Calculated properties

According to r2SCAN, rhombohedral PbK<sub>4</sub>F<sub>6</sub> (R-3c) has a per-atom electron population of the occupied F(2p) states of 5.8 and an occupied F 2p band center relative to the valence band maximum of -2.51 eV. At the r2SCAN level, tetragonal Ir<sub>4</sub>MnCa<sub>2</sub>Ge<sub>3</sub> (P-4m2) shows a per-atom electron population of the occupied Ge(4p) states of 3.0 and a band center ε_4p − E<sub>F</sub> of occupied Ge states of -4.16 eV. According to r2SCAN, cubic PdRhFe<sub>4</sub> (F-43m) has a per-atom electron population of the occupied Fe(3d) states of 6.7, a band center ε_3d − E<sub>F</sub> of occupied Fe states of -2.62 eV, a per-atom electron population of the occupied Rh(4d) states of 8.4, a band center ε_4d − E<sub>F</sub> of occupied Rh states of -2.26 eV, a per-atom electron population of the occupied Pd(4d) states of 9.3 and a band center ε_4d − E<sub>F</sub> of occupied Pd states of -3.12 eV. At the r2SCAN level, hexagonal SnRuNb (P-62m) shows a per-atom electron population of the occupied Nb(4d) states of 4.2, a band center ε_4d − E<sub>F</sub> of occupied Nb states of -2.58 eV, a per-atom electron population of the occupied Ru(4d) states of 7.4, a band center ε_4d − E<sub>F</sub> of occupied Ru states of -2.62 eV, a per-atom electron population of the occupied Sn(5s) states of 1.2 and a band center ε_5s − E<sub>F</sub> of occupied Sn states of -8.77 eV.